Calculated properties

Si2GeN4 [P1], neutral Si monovacancy (site 8 of 8), relative to the pure elements, supercell of 28 atoms by WC (remark: doubtful: it includes the strain energy of another functional's geometry) → formation energy E_f 11.50 eV
monoclinic lithium metaborate, neutral O monovacancy (3-fold site), relative to the pure elements, supercell of 32 atoms by rSCAN (remark: doubtful: it includes the strain energy of another functional's geometry) → formation energy E_f 6.30 eV
Al4GeO8 [C2/m], neutral Al monovacancy (4-fold site), relative to the pure elements, supercell of 26 atoms by PET-OMat-S+D3(BJ) (machine-learned potential) → formation energy E_f 12.13 eV
GaB5As6 [Cm], neutral B monovacancy (site 3 of 5), relative to the pure elements, supercell of 36 atoms by DFT-r2SCAN (remark: doubtful: it includes the strain energy of another functional's geometry) → formation energy E_f 1.40 eV
SrZrN2 [R-3m], neutral Zr vacancy, 28-atom cell, from the pure elements by DFT (LDA) → formation energy E_f 11.48 eV
Ag2In3 [P-3m1], neutral In interstitial, 30-atom host supercell, In-rich regime by DFT-PBEsol (remark: doubtful: the cells may differ in a second way, such as a distortion that only some of them made, so their differences needn't come from the stated change) → formation energy E_f 0.26 eV
antiperovskite Na3OCl, neutral O monovacancy, relative to the pure elements, supercell of 35 atoms by MACE-MPA-0 (machine-learned potential) → formation energy E_f 5.32 eV
Au2PbP2 [Cmcm], neutral Au monovacancy (3-fold site), relative to the pure elements, supercell of 30 atoms by PET-MAD-S 1.6 (machine-learned potential) → formation energy E_f 0.53 eV
La3InC [Pm-3m], neutral In monovacancy, relative to the pure elements, supercell of 40 atoms by DFT-PBEsol → formation energy E_f 2.82 eV
InGa2Al3N6 [P3m1], neutral Al interstitial, relative to the pure elements, supercell of 48 atoms by DFT-PBE → formation energy E_f 5.46 eV
alpha-ZrSi [Pnma], neutral Si vacancy, 32-atom cell, Si-rich by MACE-MPA-0 (machine-learned potential) → formation energy E_f 2.45 eV
InGa2Bi3 [P3m1], neutral Bi monovacancy (next to 4 Ga), relative to the pure elements, supercell of 24 atoms by DFT-PBE → formation energy E_f 1.77 eV
MgZnO2 [Pmn21], neutral Zn monovacancy, +2% biaxial strain in the (001) plane (hexagonal {0001}), 32-atom supercell, referenced to the pure elements by DFT-PBEsol → formation energy E_f 5.97 eV
Sn2Ge2SSe3 [Pm], neutral Se monovacancy (site 4 of 6), relative to the pure elements, supercell of 32 atoms by rVV10 → formation energy E_f 2.07 eV
Nb2CAs MAX phase [P63/mmc], neutral As monovacancy, relative to the pure elements, supercell of 32 atoms by DFT-r2SCAN → formation energy E_f 2.48 eV
Sn3SiO8 [Cmmm], neutral O monovacancy (next to 3 Sn), relative to the pure elements, supercell of 24 atoms by DFT (LDA) (remark: doubtful: it includes the strain energy of another functional's geometry) → formation energy E_f 4.68 eV
MgYAg [P31m], neutral Ag-on-Y antisite, 27-atom cell, from the pure elements by DFT-r2SCAN → formation energy E_f 1.40 eV
GeSiO4 [I-4], neutral Ge monovacancy, relative to the pure elements, supercell of 30 atoms by PET-OMat-S (machine-learned potential) → formation energy E_f 9.52 eV
Mo2Se3Te [Pmn21], neutral Se-on-Mo antisite defect (next to 6 Se), relative to the pure elements, supercell of 24 atoms by MACE-MPA-0+D3(BJ) (machine-learned potential) → formation energy E_f 3.58 eV
LiYHfZr [P3m1], neutral Li interstitial, relative to the pure elements, supercell of 36 atoms by DFT-r2SCAN (remark: doubtful: it includes the strain energy of another functional's geometry) → formation energy E_f -0.61 eV
wurtzite magnesium telluride, neutral Te monovacancy, 36-atom host supercell, Te-rich regime by DFT-r2SCAN → formation energy E_f 4.12 eV
A15 trimolybdenum silicide, neutral interstitial N, 32-atom host supercell, Si-rich regime by PET-MAD-S 1.6 (machine-learned potential) → formation energy E_f 1.94 eV
δ′-niobium(III) nitride [P63/mmc], neutral Nb monovacancy, 36-atom host supercell, N-rich regime by PET-MAD-S 1.6 (machine-learned potential) → formation energy E_f -0.86 eV
lutetium nickel borocarbide [I4/mmm], neutral C interstitial, relative to the pure elements, supercell of 30 atoms by DFT (LDA) → formation energy E_f 2.12 eV